Formula  Space group  Case  Method  Density of states within about 0.2 eV of the Fermi level [states/eV per atom]
AuAsTe  P-1  (100) surface, 11.8 Å slab  rev-vdW-DF2  0.380